* the reaction CoCp(CO)* → Co(Cp)* + CO* on Co/Si-terminated CoSi2(110): rev-vdW-DF2 Co-C distance in the transition state (breaking bond) 2.36 Å, magnitude of the transition state's imaginary frequency (rigid slab) 135 cm-1, net Bader charge on the adsorbate in the transition state -0.16 e, zero-point correction to the forward barrier -0.01 eV